Q: What does PBEsol, for the best-conducting or the mean polarisation give for P2 S4 Sr1 Y5 in P-3m1 (wavelength: 633, thickness: 10)?
A: The energy of the lowest-lying plasmon mode for the most conducting or the mean polarization is 1.75 eV.

Task: estimate the r²SCAN, for the best-conducting or the mean polarisation result for Ba3 O2 Rb1 in Pmmn.
Answer: energy of the lowest-lying plasmon mode for the most conducting or the mean polarization 2.51 eV

Q: What does r²SCAN, for the best-conducting or the mean polarisation give for F4 Mg15 N1 O14 Ti2 in P2/m?
A: The energy of the lowest-lying plasmon mode for the most conducting or the mean polarization is 1.29 eV.

Task: estimate the r²SCAN, for the best-conducting or the mean polarisation result for Al1 N1 Zr3 in Cmcm (remark: above a zero of ε1 at 2.05 eV that is too damped to count).
Answer: energy of the lowest-lying plasmon mode for the most conducting or the mean polarization 16.59 eV

Task: estimate the r²SCAN, for the best-conducting or the mean polarisation result for MgCd3 in Pm-3m.
Answer: energy of the lowest-lying plasmon mode for the most conducting or the mean polarization 8.53 eV

Q: What does r²SCAN, for the best-conducting or the mean polarisation give for Dy1 Hf3 Ir2 in Pmc2₁ (remark: above a zero of ε1 at 1.19 eV that is too damped to count)?
A: The energy of the lowest-lying plasmon mode for the most conducting or the mean polarization is 15.20 eV.

Task: estimate the r²SCAN, for the best-conducting or the mean polarisation result for In1 O1 Sc1 in R-3m (remark: above a zero of ε1 at 1.32 eV that is too damped to count).
Answer: energy of the lowest-lying plasmon mode for the most conducting or the mean polarization 12.60 eV

Q: What does r²SCAN, for the best-conducting or the mean polarisation give for Hf3 N16 Sc8 Zn1 Zr4 in R3m?
A: The energy of the lowest-lying plasmon mode for the most conducting or the mean polarization is 2.14 eV.

Q: What does r²SCAN, for the best-conducting or the mean polarisation give for Ca1 N2 Nb1 in R-3m (remark: above a zero of ε1 at 1.72 eV that is too damped to count)?
A: The energy of the lowest-lying plasmon mode for the most conducting or the mean polarization is 13.93 eV.

Task: estimate the r²SCAN, for the best-conducting or the mean polarisation result for Rh2Ir in P63/mmc.
Answer: energy of the lowest-lying plasmon mode for the most conducting or the mean polarization 8.99 eV

Task: estimate the r²SCAN, for the best-conducting or the mean polarisation result for Ge1 Lu3 S2 in Immm (remark: above a zero of ε1 at 1.39 eV that is too damped to count).
Answer: energy of the lowest-lying plasmon mode for the most conducting or the mean polarization 18.17 eV

Q: What does r²SCAN+D4, for the best-conducting or the mean polarisation give for Sb5 Te4 in P-3m1 (remark: above a zero of ε1 at 0.49 eV that is too damped to count)?
A: The energy of the lowest-lying plasmon mode for the most conducting or the mean polarization is 16.08 eV.

Task: estimate the PBEsol, for the best-conducting or the mean polarisation result for In3 S3 Se1 in R3m (wavelength: 555, thickness: 200) (remark: above a zero of ε1 at 1.26 eV that is too damped to count).
Answer: energy of the lowest-lying plasmon mode for the most conducting or the mean polarization 15.26 eV

Task: estimate the r²SCAN, for the best-conducting or the mean polarisation result for O2 Re1 in P4₂/mnm.
Answer: energy of the lowest-lying plasmon mode for the most conducting or the mean polarization 3.63 eV

Task: estimate the r²SCAN, for the best-conducting or the mean polarisation result for Rb3Ag in P21/m (wavelength: 633, thickness: 10).
Answer: energy of the lowest-lying plasmon mode for the most conducting or the mean polarization 3.83 eV

Task: estimate the r²SCAN, for the best-conducting or the mean polarisation result for Ir1 La2 Te1 in R-3m (remark: above a zero of ε1 at 0.88 eV that is too damped to count).
Answer: energy of the lowest-lying plasmon mode for the most conducting or the mean polarization 12.20 eV

Q: What does r²SCAN, for the best-conducting or the mean polarisation give for Ba2 Bi3 in I-43d (remark: above a zero of ε1 at 0.79 eV that is too damped to count)?
A: The energy of the lowest-lying plasmon mode for the most conducting or the mean polarization is 9.22 eV.

Task: estimate the r²SCAN+rVV10, for the best-conducting or the mean polarisation result for BiSn3Te2 in P-3m1 (remark: above a zero of ε1 at 0.24 eV that is too damped to count).
Answer: energy of the lowest-lying plasmon mode for the most conducting or the mean polarization 14.64 eV

Q: What does r²SCAN+rVV10, for the best-conducting or the mean polarisation give for Al2 C5 Si1 Zr3 in P6₃mc (remark: above a zero of ε1 at 1.21 eV that is too damped to count)?
A: The energy of the lowest-lying plasmon mode for the most conducting or the mean polarization is 20.44 eV.

Task: estimate the r²SCAN, for the best-conducting or the mean polarisation result for Ca1 Ga8 Sr2 in Immm (wavelength: 633, thickness: 10) (remark: above a zero of ε1 at 1.29 eV that is too damped to count).
Answer: energy of the lowest-lying plasmon mode for the most conducting or the mean polarization 12.84 eV

Task: estimate the r²SCAN, for the best-conducting or the mean polarisation result for Ca4 Nd1 O5 in C2/m.
Answer: energy of the lowest-lying plasmon mode for the most conducting or the mean polarization 2.17 eV

Q: What does r²SCAN, for the best-conducting or the mean polarisation give for Cl3 Cu5 S2 in C2?
A: The energy of the lowest-lying plasmon mode for the most conducting or the mean polarization is 1.70 eV.

Task: estimate the r²SCAN, for the best-conducting or the mean polarisation result for Al1 As3 Pt7 Sr2 in I-4m2 (remark: above a zero of ε1 at 1.33 eV that is too damped to count).
Answer: energy of the lowest-lying plasmon mode for the most conducting or the mean polarization 15.16 eV

Task: estimate the r²SCAN, for the best-conducting or the mean polarisation result for In1 Pb1 in I4₁md.
Answer: energy of the lowest-lying plasmon mode for the most conducting or the mean polarization 11.75 eV